First-principles data

V3Mo3Al (P-1), (010) surface, 11.3 Å film
functional: MACE-MPA-0 (machine-learned potential)
surface formation energy: 2.69 J/m²

Ba3Pb5(1 1 0) (Cmcm, no. 63), d_slab = 14.0 Å
functional: SG4
remark: doubtful: it includes the strain energy of another functional's geometry
surface formation energy: 0.46 J/m²

YNi2Zn4 (P42/mnm), (001) surface, 8.0 Å film
functional: PBEsol
surface formation energy: 1.55 J/m²

Cs2K2HgSb2(11-20) (R-3m, no. 166), d_slab = 6.1 Å
functional: LDA
remark: doubtful: it includes the strain energy of another functional's geometry
surface formation energy: 0.25 J/m²